r2SCAN+U shifted to the HSE06 gap predicts that LiPbUCl₆ in P3̄1c, no. 163 has a refractive index at long wavelengths of 1.89, an electronic permittivity of 3.58, a refractive index at 589 nm of 1.98, a birefringence at long wavelengths of 0.013, a birefringence at 589 nm of 0.010 and an onset of direct absorption at 1 per μm of 2.64 eV. r²SCAN predicts that NbAuGaAl in Pmmm, no. 47 has an elastic constant (C11) of 232 GPa, an elastic constant (C12) of 111 GPa, an elastic constant (C13) of 101 GPa, an elastic constant (C22) of 243 GPa, an elastic constant (C23) of 131 GPa and an elastic constant (C33) of 232 GPa.